Computed values

With DFT-PBEsol, we obtain for Ag$_{Al}$ in theta-copper dialuminide (remark: not checked against measurements) a minimum principal component of the elastic dipole tensor (positive = expansive) of -1.7 eV, a median of the three elastic dipole tensor eigenvalues (positive when the crystal tends to expand) of 0.7 eV and an elastic dipole tensor, max. principal value (> 0 for expansion) of 2.9 eV.
Calculations on the 1st TS of Si-O scission in SiO$_{2}$ wet etching (etchant HCl, water solvent, cluster model Si(OSiH$_{3}$)F$_{2}$-OSiH$_{3}$) (3 further explicit waters, etchant at 1 mol/L, its parts already together, associative path; at this point: Si-O forms) with ωB97M-V/SMD//B3LYP-D4 yield a Wiberg bond order between the central Si and the leaving O of 0.72, an IAO net charge q(Si) of the central atom of 2.01 e, an intrinsic atomic orbital (IAO) charge of the departing oxygen of -1.01 e and a WBI(Si–O, forming) of 0.21.
Calculations on the F_O defect in amorphous InGaZnO$_{4}$ (at an O site originally bonded to Ga at 1.86 Å, In at 2.17 Å, Zn at 2.18 Å, Zn at 2.19 Å, Fermi level at the conduction band minimum, against ½F2 and ½O2) with HSE06 (relaxed in HSE06) (remark: a learned potential made the glass; not checked against measurements; one site in one model) yield a defect formation energy E^f[X^q] for q = -1 of 0.23 eV.
Calculations on the 30° Shockley partial dislocation in boron monophosphide (F$\bar{4}$3m, #216) (Burgers vector 1/6⟨112⟩, line along ⟨110⟩, glide plane (111), core structure: shuffle set, without the glide set's core column, dipole array with cores 15 Å apart) with DFT-r2SCAN (remark: this method missed its lab check; the structures' cores lie at unlike spacings) yield a ΔE$_{core}$ per unit dislocation length, referenced to the structure most stable in r2SCAN, averaged over the B-core and P-core dislocations of 0.701 eV/Å.
With a mean-field microkinetic model on optB88-vdW//rev-vdW-DF2 (worse than guessing on published processes), we obtain for rhodium thermal ALD on Rh(111), precursor RhH(PF$_{3}$)$_{4}$, second reactant O$_{3}$, third reactant H$_{2}$ (doses: 10 Pa for 2 s then 100 Pa for 10 s then 100 Pa for 10 s, with 5 s purges) (remark: this model missed its lab check; unlimited, CVD-like growth from an endless supply of gas) a net Rh growth per cycle at 100 °C of 5.1 atoms/nm².
Calculations on C on N's site in wurtzite AlN (P63mc) (charge -1, no free-carrier scattering, 1e20 defects/cm³, averaged over directions) with PBEsol (partly with r²SCAN force constants) + T-matrix and Boltzmann transport (remark: the same calculation in r2SCAN missed its lab check on dopants that give free carriers; the defect's scattering is probably a little low; the change in the bonds probably reaches beyond the atoms calculated) yield a lattice thermal conductivity κ$_{L}$ at 300 K including only the force-constant perturbation of the defect of 267 W m-1 K-1.
Calculations on Zn/Si co-substituted GaN in the layered hexagonal phase, kept flat, with cation-site fractions of 8.33% and 8.33%, respectively (stress-free, one quasi-random Ga40Zn4Si4N48 cell) with HSE06 on r²SCAN+rVV10 geometries (remark: not checked against measurements) yield a ΔE vs. wurtzite (B4) of 462.9 meV per formula unit.
Calculations on NH$_{2}$NH adsorbed on (0001)-oriented ruthenium after prior adsorption of 1.9 C₅H₅ groups per nm² (1.59 nm² cell) with optB88-vdW//rev-vdW-DF2 (remark: the same calculation in rev-vdW-DF2 missed its lab check on clean surfaces; the clean surface's cell may differ in width) yield an E$_{ads}$ − E$_{ads}$(clean surface), positive if weaker of 0.33 eV.
Calculations on gaseous TaOF2⁻ (singlet, anion of: difluorooxotantalum) with ωB97X-D3(BJ) yield a Ta–O separation of 1.736 Å, a r(Ta-F) (center to ligand) of 1.923 Å, a bond angle ∠(F–Ta–F) of 133 deg and a F-Ta-O bond angle of 114 deg.
With r²SCAN+rVV10, we obtain for SiF4 adsorbed on α-cristobalite SiO2(101) with 2.4 OSiMe3 and 2.4 OH per nm² (coverage 0.61 per nm², intact) (remark: one of several forms of this termination; at best metastable, as a reacted form is lower in r2SCAN+rVV10) a deformation energy of the surface of 0.06 eV, an adsorbate preparation energy of 0.02 eV, an interaction energy between the distorted adsorbate and distorted surface of -0.52 eV, a nonlocal correlation contribution to the adsorption energy (dispersion) of -0.30 eV, a zero-point vibrational energy difference upon adsorption of 0.02 eV and a top harmonic vibrational wavenumber of the adsorbate of 1029 cm⁻¹.
With DFT-r2SCAN, we obtain for Cu on Li's site in ferroelectric LiNbO3 (R3c) (remark: the spin is unsure) a no. of unpaired electrons for defect charge +4 of 0.0, a no. of unpaired electrons for defect charge +3 of 1, a no. of unpaired electrons for defect charge +2 of 2, a no. of unpaired electrons for defect charge +1 of 1, a no. of unpaired electrons for defect charge 0 of 0.0 and a Cu site-projected magnetic moment inside the PAW augmentation sphere, defect charge +3 of 0.44 Bohr magnetons.
With optB88-vdW//r²SCAN+rVV10, we obtain for tetrakis(dimethylamido)hafnium adsorbed on a full inhibitor layer of 1-hexyne (bound by BuCCH → C6H9* + ½ H2; 6.1 per nm²), less one molecule per cell, on clean (111) facet of Cu (1.48 nm² cell) (remark: not checked against measurements; the reference layer relaxed to a lower form) a molecular ΔE$_{ads}$ (negative for binding) of -1.09 eV.
Calculations on one cesium atom on an unsupported 1T-phase PtSe$_{2}$ monolayer with one selenium vacancy on the upper side with RPBE on r²SCAN+rVV10 geometries (remark: the same calculation in r2SCAN+rVV10 missed its lab check) yield a binding energy at the global-minimum site with respect to the free atom, positive if bound of 2.33 eV, an E$_{TS}$ (through-sheet penetration, free atom = 0) of 2.95 eV, an energy at the most stable site relative to an adatom on the pristine sheet of -0.79 eV and a transition-state energy of through-layer migration, adatom on the pristine layer as reference of 4.50 eV.
Calculations on an extra Sn atom in fluorosilicate glass (SiOF) with 7% F (charge 0, mean over cells' lowest sites) with DD-PBE0 on r²SCAN geometries (remark: not checked against measurements; the glass is a bond-switching model) yield an E$_{sol}$ (ref. free Sn atom) of 0.05 eV.
With r²SCAN+rVV10 with HSE06 band edges, we obtain for Zn$_{i}$ in monoclinic diarsenic tritelluride (remark: a lower state may be missing; this method missed its lab check on levels) a zero-phonon energy for electron capture at a centre of charge +1 of 0.54 eV, a relaxation energy E$_{rel}$ (electron capture, initial charge +1) of 0.26 eV, an average phonon energy for electron capture in charge state +1 of 11 meV, a lower-bound Huang-Rhys factor for capture of an electron by the defect with charge +1 of 23.3, a classical nonradiative multiphonon (NMP) barrier for electron capture in charge state +1 of 0.08 eV and an emission bandwidth at 300 K for electron capture by a center of charge +1 of 0.27 eV.
With optB88-vdW//r²SCAN+rVV10, we obtain for the reaction O-[C3H9Si]* + Hf(NMe2)4 → O-Hf(NMe2)3* + [C3H9Si]NMe2 (Hf(NMe2)4 = tetrakis(dimethylamido)hafnium) at a full inhibitor layer of (dimethylamino)trimethylsilane (bound by SiMe3(NMe2) + H* → SiC3H9* + C2H7N; 2.5 per nm²) on amorphous HfO$_{2}$ film surface with an areal OH density of 6.7/nm² (1.19 nm² cell) (remark: not checked against measurements; one patch of a glass that a learned potential made; other bonds change too) a reaction energy from the separated reactants to the adsorbed products of -0.44 eV and a ΔE$_{rxn}$ (separated reactants → separated products) of -0.21 eV.
With ωB97M-V/SMD//B3LYP-D4, we obtain for HF + Ti(OH)$_{3}$(OTiF(OH)$_{2}$) → TiF$_{2}$(OH)$_{2}$ + Ti(OH)$_{4}$ (in water) (undissociated molecules at 1 mol/L in pure water, no explicit solvent) (remark: checked against only a few measurements; the continuum hydrates HF too weakly) a G(products) − G(reactants) at 25 °C of -34.2 kJ mol⁻¹ and an electronic reaction energy of -10.6 kJ mol⁻¹.
Calculations on a C atom (bonded to 3 H and C; one of 2 alike) of intact adsorbed iPrOH on amorphous Al2O3 with 7.2 OH per nm² (coverage 0.90 per nm²) with r²SCAN on r²SCAN+rVV10 geometries (remark: one small patch, and a learned potential made the glass; the surface is metastable, as it has a lower form) yield a ground-state Bader charge of C of -0.01 e, a q$_{Bader}$(C) with the core hole (hole charge included) of -1.12 e, an adsorbate Bader electron gain in the core-hole state (overstates charge transfer) of 0.07 and a range (max − min) of C 1s shifts over like atoms in the initial-state approximation of 0.27 eV.
With r²SCAN+rVV10//rev-vdW-DF2, we obtain for solid Ti(C10H21N3)(C5H5)2 (C10H21N3 has SMILES CC(C)N=C([N-]C(C)C)[N-]C(C)C) (molecular crystal, space group P21/c, 4 formula units per primitive cell) (remark: the same calculation in rev-vdW-DF2 missed its lab check on differences between like compounds; the crystal's bond lengths may be wrong, to judge by measurements) a sublimation energy at 0 K without ZPE of 131.3 kJ mol⁻¹ and a ΔH$_{subl}$ at 298 K (est., static energy less 2RT) of 126.4 kJ mol⁻¹.
With transition-state theory with Eckart tunneling on PBE0-D3(BJ)//ωB97X-D3(BJ), we obtain for the gas-phase oxidative addition Pt(CH3)2(cod) + NH3 → PtH(CH3)2(NH2)(cod) (cod: 1,5-cyclooctadiene) (remark: the same calculation in ωB97M-V missed its lab check on rates; may be far slower at low pressure) a decadic logarithm of the reaction rate constant in cm³ per molecule per second at 100 °C in the high-pressure limit of -41.9, a decadic logarithm of the reaction rate constant in cm³ per molecule per second at 200 °C in the high-pressure limit of -35.9, a decadic logarithm of the reaction rate constant in cm³ per molecule per second at 300 °C in the high-pressure limit of -32.0 and a decadic logarithm of the reaction rate constant in cm³ per molecule per second at 400 °C in the high-pressure limit of -29.2.
With DFT-r2SCAN, we obtain for a Si dangling bond (backed by three Si) near the interface of HfSiO4 on Si(001) (0.6 Å into the Si from interface 1, the upper (001) face of Si against HfSiO4, total charge 0, reaction: Si• + H2 → Si-H + H) (remark: one path at one site in one model; the released atom ends up bonded, not free; the same calculation in HSE06 missed its lab check) a ΔE‡ (forward) of 1.04 eV.
With ωB97M(2)//PBE0-D3(BJ), we obtain for the gas-phase reaction BF3(NH2Me) → BF3 + MeNH2 (remark: this method missed its lab check) a ΔH$_{diss}$(298 K) of the bond of 107.2 kJ mol⁻¹.
With r²SCAN + T-matrix and Boltzmann transport, we obtain for Ca$_{C}$ in cubic diamond (carbon) (charge -2, no free-carrier scattering, 1e20 defects/cm³, 300 K, relaxation-time approximation) (remark: this method missed its lab check on dopants that give free carriers) a frequency at which the cumulative κ$_{L}$ reaches 50% of its total of 10 THz and a phonon mean free path at 50% cumulative thermal conductivity of 190 nm.
With r²SCAN + T-matrix and Boltzmann transport, we obtain for C$_{Al}$ in zincblende aluminium arsenide (F$\bar{4}$3m, #216) (charge -1, no free-carrier scattering, 1e20 defects/cm³) (remark: this method missed its lab check on dopants that give free carriers; the defect's scattering is probably a little low) a k$_{L}$ (T = 200 K) of 54.5 W m-1 K-1, a k$_{L}$ (T = 400 K) of 33.0 W m-1 K-1 and a k$_{L}$ (T = 600 K) of 23.8 W m-1 K-1.